DFT results

[HSE06 hybrid DFT] KTlCl2 in Fm-3m, (110) surface, 8.0 Å film: conduction band minimum below the vacuum level = 1.99 eV
[DFT-LDA] CaPtH4 in #71, (100) facet, 9.6 Å slab: conduction band minimum below the vacuum level = 4.07 eV